Computed values

Calculations on Ir_Si in NbSi₂(101̄2) (Si termination, depth 4.1 Å) with rev-vdW-DF2 yield a height of Ir above the clean surface's top atoms of -3.96 Å, a displacement of Ir from the lattice site of 0.17 Å, a distance from Ir to the nearest Si of 2.49 Å, a distance from Ir to the nearest Nb of 2.64 Å, a Bader charge of Ir of -1.23 e and a largest displacement of a host atom of 0.23 Å.
Calculations on one Ir-for-Si substitution 0.5 Å deep in tetragonal MoSi₂(112) with Si termination with rev-vdW-DF2 (remark: metastable, as a structure with a displaced host atom lies lower) yield a height of Ir above the clean surface's top atoms of -0.15 Å, a displacement of Ir from the lattice site of 0.33 Å, a distance from Ir to the nearest Si of 2.34 Å, a distance from Ir to the nearest Mo of 2.75 Å, a Bader charge of Ir of -1.20 e and a largest displacement of a host atom of 0.54 Å.